Calculated properties

MOF Mg(pyz)2TiF6 by r2SCAN-D4 geometry with van der Waals radii -> pore-limiting diameter 3.53 Å
NiPt2B2 (R-3m), (0001) surface, without spin polarization by DFT-PBE -> work function 5.20 eV
K4InCl5 (I4/m), H interstitial defect by the study of a defect (r2SCAN+rVV10, against HSE06's band edges) -> mid-gap defect formation energy in the most favourable chemical-potential limit 1.68 eV
NbN gate on 2.5-nm-thick HfO2 and 0.4-nm-thick SiO2 with a capping plane containing 3 Sc and an oxygen plane containing 2 N by VASP (PBE) -> threshold voltage V_th 0.554 V, log10 gate leakage -6.81 A/cm², channel sheet charge density 2.38 10¹²/cm², metal gate EWF 4.75 eV
Na3BO3 (sodium orthoborate) (P21/c), gap: HSE06 by the Bethe-Salpeter equation (on r2SCAN's bands) -> E_b^BSE (lowest singlet exciton) 1.109 eV, E(first bright exciton) − E(S_1) 822 meV, energy of the first non-dark singlet exciton relative to the lowest singlet 44 meV, total oscillator strength density of the lowest-lying bright exciton 0.20 per nm³, first bright exciton's oscillator strength in its most strongly absorbed polarisation 0.6 per nm³, ΔE_ST 133.5 meV
Ba3Ta2O8 (R-3m) by DD-r2SCANH with spin-orbit coupling -> offset of the lowest direct gap above the band gap computed with DD-r²SCANH 0.04 eV
ScIrAs (F-43m) by DFT-PBE -> volume per atom 19.1 Å³/atom
Mg2Zr3As5 (C2/m), (30-1) surface by RPBE -> DFT (RPBE) adsorption energy for H* 0.58 eV, RPBE adsorption energy of CO -0.65 eV, energy of adsorption of H minus that of CO using the Hammer–Hansen–Nørskov revised PBE (RPBE) functional 1.23 eV
Si: the Si(001) surface with 1 F added and 3 Si removed, structure c3ea34 by DFT (r2SCAN) -> E − E_initial -1.28 eV
BeAl2S4 (Fd-3m) by r2SCAN+rVV10 -> volume per atom 16.3 Å³/atom
K4Ca(CN2)3 (Im-3m) by an estimate of Eu²⁺'s light (r2SCAN+U ΔSCF and a learned potential's force constants) -> estimated Eu²⁺ Stokes shift 0.20 eV, estimated Eu²⁺ emission bandwidth at room temperature 186 meV
D022 TaPd3 (I4/mmm), (001) surface by r2SCAN+rVV10 -> specific surface energy 2.55 J/m2
Cd2GeO4 (cadmium orthogermanate) (Fddd) by DFT (r2SCAN) -> formation enthalpy -1.56 eV atom⁻¹
BAs, doped with 10^19.43 cm⁻³ Be, grown at 700 °C with anion share 0.25 by HSE (25% exact exchange, 33% in cubic BN) -> acceptor energy level 0.0488 eV
hexagonal WC (P-6m2), (11-20) surface by r2SCAN+rVV10 -> work function 4.78 eV; vs measured: WC (P-6m2): work function = 4.3 eV (approximate value)
ZrVP (Pnma), (001) surface by r2SCAN+rVV10 -> specific surface energy 2.65 J/m2
BAs–40% BP solid solution with 10^19 cm⁻³ Be doping, grown at 900 °C (anion share 0.5) by VASP (PBEsol) -> log₁₀(p/cm⁻³) 19.00, acceptor energy level 0.0556 eV, base-10 logarithm of the equilibrium solubility in cm⁻³ 19.58, solute supersaturation Δμ -0.248 eV
ThAs (thorium monoarsenide) (Fm-3m), (100) surface by DFT-PBE -> work function 3.14 eV
BaIr2B2H (P4/mmm) by DFT (r2SCAN) -> calculated band gap 0.00 eV
MoSeBr (F-43m) by mBJ -> calculated TB-mBJ direct–fundamental bandgap difference ΔE_g 0.00 eV
Yb3Ag2Te4 (F-43m), (100) surface by r2SCAN+rVV10 -> specific surface energy 0.57 J/m2
Ca4Bi2Te (I-42d), H interstitial defect by the study of a defect (r2SCAN+rVV10, against HSE06's band edges) -> mid-gap defect formation energy in the most favourable chemical-potential limit 0.74 eV
La3SbS3 (Cc) by DFT (r2SCAN) -> volume per atom 26.5 Å³/atom
Ta4N5 (I4/m), (001) surface by r2SCAN+rVV10 -> work function 2.98 eV
CaZn2As2 (P-3m1), gap: HSE06, wavelength: 589, thickness: 500 by r2SCAN+rVV10 with independent particles and HSE06's gap, where absorption reaches 1 per μm (remark: 0.72 eV above the gap) -> threshold energy hν for an absorption coefficient of 1 per micron 2.02 eV
AlPO4-LAU at T = 380 K and p = 3 bar, single-gas Cl2 adsorption by VASP (PBE-TS) -> Q_st 45.4 kJ/mol, intracrystalline transport barrier 2.70 RT
CuGaO2, doped with 10^19.7 cm⁻³ Mg, grown at 650 °C with anion share 0.55 and copper share 1 by HSE06 defect energies in mass-action equilibrium (remark: an upper limit) -> decimal logarithm of the compensation charge density in cm⁻³ 12
CuZrTe2 (P3m1), (01-12) surface by r2SCAN+rVV10 (remark: perhaps lowered by a distortion) -> specific surface energy 0.29 J/m2
LuOF (P4/nmm) by r2SCAN+D4 -> formation enthalpy -4.16 eV atom⁻¹
+1%-strained H3CO–Si(O)–O–Si–SH dimer surface by VASP (PBE, initial state) -> oxygen 1s binding-energy shift ΔE_B -0.33 eV, Si(2p) core-electron binding energy shift at the left atom 0.76 eV, Si 2p core-level shift of the right atom 0.81 eV
hunchunite (Au2Pb), (210) surface by DFT (r2SCAN) -> specific surface energy 0.68 J/m2
BaPtBe (Cmce), (100) surface by r2SCAN+rVV10 -> specific surface energy 0.54 J/m2